DFT results

rev-vdW-DF2 gives GaAlAsSb (space group P3m1, trigonal) (ε_biax = +2% in the (0001) plane) (remark: doubtful: the gap is so narrow that the bands may be inverted) a CBM effective mass of 0.17 m_e.
AM05 gives Ba2ZrPbO6 (space group P4/mmm) (+1.2% biaxial strain in the (001) plane) a CBM effective mass of 0.18 m_e.
DFT-PBEsol gives K2Be2AsBi (space group P-6m2) (remark: doubtful: the gap is so narrow that the bands may be inverted) a CBM effective mass of 0.14 m_e.
DFT-PBEsol gives the lead hafnium titanium oxide Pb2HfTiO6 (space group P4/mmm, tetragonal) (remark: doubtful: the differences between the cells may be largely numerical noise or rounding) a CBM effective mass of 0.73 m_e.
DFT-PBE gives LiPSe2 (space group Cc, monoclinic) (ε_biax = +1.6% in the (100) plane) a CBM effective mass of 0.44 m_e.
DFT-PBEsol predicts that SnSiO4 (space group Cmmm) (+2% biaxial strain in the (001) plane, other dimensions held) has a CBM effective mass of 0.25 m_e.
WC gives 15R-SiC (space group R3m) a CBM effective mass of 0.35 m_e. Experimentally, SiC (R3m) has an electron mass of 1 m_e (15R).
DFT (LDA) gives ZnN4H8Br2 (space group C2/m, monoclinic) a CBM effective mass of 0.57 m_e.
DFT (LDA) predicts that ordered In0.5Ga0.5Se (space group P-3m1, trigonal) has a CBM effective mass of 0.07 m_e.
DFT-PBE predicts that the strontium titanium tin oxide Sr2TiSnO6 (space group P4/m, tetragonal) (ε_biax = -2.25% in the (110) plane) has a CBM effective mass of 0.47 m_e.
PBE+D3(BJ) gives ordered W0.25Mo0.75S2 (space group Pmm2, orthorhombic) (remark: doubtful) a CBM effective mass of 0.67 m_e.
DFT (r2SCAN) gives the lutetium aluminum oxide LuAlO3 (space group P6_3/mmc, hexagonal) a CBM effective mass of 0.38 m_e.
DFT-PBE gives Hf2ZrTiO8 (space group R3m) (at 6 GPa) a CBM effective mass of 2.46 m_e.
DFT-PBEsol gives Na2GeO3 (space group Cmc21) (+1.5% biaxial strain in the (001) plane) a CBM effective mass of 0.42 m_e.
DFT-PBE gives Li6SbBi (space group R-3m, rhombohedral) (ε_biax = -0.5% in the (0001) plane) a CBM effective mass of 0.33 m_e.
DFT-PBE predicts that Ag2ScAlO4 (space group P-3m1) has a CBM effective mass of 0.47 m_e.